Simulation summary

| crystal | case | theory | remark | vertical ionization energy [eV] | adiabatic ionization energy [eV] | vertical electron affinity [eV] | adiabatic electron affinity [eV] | anion vertical detachment energy [eV] |
|---|---|---|---|---|---|---|---|---|
| gaseous Ir(O)H | name: hydridooxoiridium | CCSD(T)//ωB97X-D3(BJ) | not checked against measurements | 9.41 | 9.38 | 1.87 | 2.13 | 2.31 |
| gaseous TiOCl | name: chlorooxotitanium | B2GP-PLYP-D3(BJ)//ωB97X-D3(BJ) | not checked against measurements | 8.24 | 7.78 | 1.33 | 1.46 | 1.50 |